Calculated properties

Crystal, Space group, Functional, Calculated bandgap of the H-filled structure [eV]
rhombohedral Sr-Au-Ga compound Sr2Au6Ga3, #167, r2SCAN meta-GGA, 0.00